First-principles data

| Formula | Symmetry | Case | Functional | Remark | Isotropic HFCC of ²⁹Si [MHz] | Anisotropic part b of the silicon-29 hyperfine interaction (where A∥ = a + 2b) [MHz] |
|---|---|---|---|---|---|---|
| HfSiO4 | I4_1/amd, No. 141 | Si(Hf)-Ti(Hf), charge +1, spin 1/2, about C1 symmetry, nucleus: Si with 5 O at 1.72 to 1.85 Å and 1 Si at 2.53 Å, part of the defect, 3.05 Å from the atom with the most spin | r²SCAN on HSE06 geometries | the isotropic part lacks core polarization | 2.29 | -0.36 |
| diamond cubic Si | - | In(Si)-Co(i), charge 0, spin 1, about C3v symmetry, nucleus: Si with 4 Si at 2.35 to 2.36 Å, 4.51 Å from the atom with the most spin, mean of 3 alike | HSE06 | the isotropic part lacks core polarization | -3.45 | -0.41 |
| zinc-blende Si0.5Ge0.5 | - | Cr(i) defect, an ordered alloy, charge +1, spin 5/2, about Td symmetry, nucleus: Si with 4 Ge at 2.40 Å, 6.07 Å from the atom with the most spin, mean of 12 alike | PBEsol on HSE06 geometries | the isotropic part lacks core polarization | -1.61 | -0.19 |
| 3C-SiC | - | Zn(Si) defect, 3C polytype, charge -1, spin 1/2, about C3v symmetry, nucleus: Si with 4 C at 1.84 to 1.90 Å, 4.93 Å from the atom with the most spin, mean of 3 alike | HSE06 | the isotropic part lacks core polarization | -2.81 | -1.38 |